Computed values

Within PBEsol, AgCu2Al3 (#42) (under biaxial strain of -0.8% in the (001) plane) is found to have a volume of 14.5 Å³ per atom.